First-principles data

r2SCAN+D3(BJ) predicts that ordered Cs0.5Rb0.5H (P4/mmm, #123) has an enthalpy of mixing ΔH_mix from the Fm-3m end members CsH and RbH of 13.72 meV per atom.